Computed values

CdS (cadmium sulfide) (space group P-6m2) by PBE+D3(BJ) → E − EWZ 268.8 meV per atom
zinc-blende InN by rVV10 → E − EWZ 6.80 meV per atom